{"compound": "rhombohedral Cu₃AlTi", "space_group": "R3m, No. 160", "method": "DFT (r2SCAN)", "average DOS within approximately ±0.4 eV of the Fermi level [states/eV per atom]": 0.530, "spin polarization ratio near the Fermi energy [%]": 26.88, "highest spin magnetic moment among all atomic sites [Bohr magnetons]": 0.314}
{"compound": "hexagonal Ga₅BN₆", "space_group": "P-62m, No. 189", "method": "r²SCAN+rVV10", "effective mass of electrons [m0]": 0.27}
{"compound": "trigonal ZnTi₆As₂", "space_group": "P31m, No. 157", "method": "hybrid DFT (HSE06)", "average DOS within approximately ±0.4 eV of the Fermi level [states/eV per atom]": 0.520}
{"compound": "orthorhombic Co₄Hf₃Si₄", "space_group": "Immm, No. 71", "system": "neutral Co-on-Hf antisite (Co_Hf) (6-fold site), 33-atom supercell", "method": "DFT (LDA)", "average DOS within approximately ±0.4 eV of the Fermi level [states/eV per atom]": 0.710, "spin polarization ratio near the Fermi energy [%]": -2.33, "net spin magnetic moment per cell [Bohr magnetons]": 0.889, "highest spin magnetic moment among all atomic sites [Bohr magnetons]": 0.635}
{"compound": "tetragonal Ga₂NiRh₄Mn", "space_group": "P4/mmm, No. 123", "method": "DFT (r2SCAN)", "average DOS within approximately ±0.4 eV of the Fermi level [states/eV per atom]": 0.459, "spin polarization ratio near the Fermi energy [%]": -30.31, "highest spin magnetic moment among all atomic sites [Bohr magnetons]": 3.945}
{"compound": "triclinic GeSi₃C₃Sn", "space_group": "P1, No. 1", "system": "N on the C site (N_C) (site 6 of 6), on 1 of 12 sublattice sites", "method": "r²SCAN+SOC", "average DOS within approximately ±0.4 eV of the Fermi level [states/eV per atom]": 0.142}
{"compound": "monoclinic Cd₃Mg₂S₃Te₂", "space_group": "Cm, No. 8", "system": "neutral Te vacancy defect (Vac_Te) (next to 1 Cd and 3 Mg), 30-atom supercell", "method": "DFT (LDA)", "theoretical largest eigenvalue gap in the neighborhood of the Fermi level [eV]": 0.299, "theoretical gap between the highest occupied and lowest unoccupied levels [eV]": 0.299}
{"compound": "NiAs-type CuSn", "system": "vanadium on the Sn site, on 1 of 16 sublattice sites", "method": "DFT-PBEsol", "average DOS within approximately ±0.4 eV of the Fermi level [states/eV per atom]": 0.407, "spin polarization ratio near the Fermi energy [%]": 15.16, "net spin magnetic moment per cell [Bohr magnetons]": 2.931, "highest spin magnetic moment among all atomic sites [Bohr magnetons]": 2.413}
{"compound": "orthorhombic FeLaSi₂", "space_group": "Cmcm, No. 63", "system": "(0 0 1)-oriented surface, 8.0 Å thick", "method": "DFT (r2SCAN)", "remark": "doubtful: it includes the strain energy of another functional's geometry", "surface energy [J/m²]": 1.31}
{"compound": "cubic Ir₂FeMg", "space_group": "Fm-3m, No. 225", "method": "MVS", "net magnetic moment μ [μB/atom]": 1.04}
{"compound": "RbCrSe2", "space_group": "R-3m", "method": "DFT (r2SCAN)", "directional harmonic mean hole mass ⟨1/mh*⟩⁻¹ [m0]": 0.728, "highest spin magnetic moment among all atomic sites [Bohr magnetons]": 3.143}
{"compound": "In5N2P2Sb", "space_group": "I-4m2", "system": "(100) surface, 5.9 Å film", "method": "DFT-PBEsol", "surface energy [J/m²]": 0.67}
{"compound": "monoclinic CoCuBaF₆", "space_group": "C2, No. 5", "system": "neutral Cu self-interstitial (Cuᵢ), 27-atom supercell", "method": "LC-ωPBE", "remark": "doubtful", "theoretical largest eigenvalue gap in the neighborhood of the Fermi level [eV]": 5.757}
{"compound": "Cs2Li3Br5", "space_group": "C2/m", "system": "(010) surface, 8.7 Å film", "method": "MACE-MPA-0 (machine-learned potential)", "surface energy [J/m²]": 0.14}
{"compound": "monoclinic Tl₂MgCl₄", "space_group": "C2/m, No. 12", "method": "PET-MAD-S 1.6 (machine-learned potential)", "modulus of rigidity (Hill average) [GPa]": 11.15, "VRH-averaged elastic modulus E [GPa]": 27.88, "Poisson's ratio (Voigt–Reuss–Hill average)": 0.250, "longitudinal sound speed in the polycrystalline material [km s⁻¹]": 2.559, "polycrystalline transverse sound velocity [km s⁻¹]": 1.477, "Debye temperature derived from elastic moduli [K]": 163.4}
{"compound": "tetragonal Ga₂Ca₃O₆", "space_group": "I4/mmm, No. 139", "method": "HSE12", "theoretical Eg [eV]": 3.78}
{"compound": "BaSO4", "space_group": "Pnma", "system": "(100) surface, 13.3 Å film", "method": "vdW-DF3-opt1", "remark": "doubtful: it includes the strain energy of another functional's geometry", "surface energy [J/m²]": 0.76}
{"compound": "rhombohedral GaZn₃Pu₂", "space_group": "R-3m, No. 166", "method": "DFT (LDA)", "remark": "doubtful: it includes the strain energy of another functional's geometry", "ΔEf [eV atom⁻¹]": -0.29}
{"compound": "monoclinic AlGa₄N₃P₂", "space_group": "C2, No. 5", "system": "(1 0 0)-oriented surface, 3.8 Å thick", "method": "DFT (r2SCAN)", "ionization potential (IP) [eV]": 4.91}
{"compound": "fluorite-type CoSi₂", "space_group": "Fm-3m, No. 225", "method": "DFT (r2SCAN)", "average DOS within approximately ±0.4 eV of the Fermi level [states/eV per atom]": 0.351}
{"compound": "monoclinic Zr₂S₃", "space_group": "C2/m, No. 12", "system": "(0 1 0)-oriented surface, 10.7 Å thick", "method": "r²SCAN+SOC", "remark": "doubtful: it includes the strain energy of another functional's geometry", "surface energy [J/m²]": 0.76}
{"compound": "trigonal SnPdF₆", "space_group": "P-31c, No. 163", "method": "SevenNet-0 (machine-learned potential)", "remark": "doubtful: the cell is unstable against strain in DFT", "bulk modulus [GPa]": 28}
{"compound": "orthorhombic GaHg₂CsTe₄", "space_group": "I222, No. 23", "system": "(0 0 1)-oriented surface, 14.1 Å thick", "method": "hybrid DFT (HSE06)", "average nearest-neighbor distance [Å]": 2.811, "z_max − z_min of the slab's atomic positions [Å]": 13.26, "shortest nearest-neighbor distance [Å]": 2.639}
{"compound": "rhombohedral Cr₂Ti₂CN₃", "space_group": "R-3m, No. 166", "method": "DFT (LDA)", "average DOS within approximately ±0.2 eV of the Fermi level [states/eV per atom]": 0.976, "highest spin magnetic moment among all atomic sites [Bohr magnetons]": 0.000}